Computed values

We ran DFT-HSE06 on LaPu2B6C3 [R-3m] (remark: not the ground state; doubtful: it includes the strain energy of another functional's geometry) and found that its energy of mixing from PuB2C and LaB2C in the R-3m structure is -19.39 meV/atom.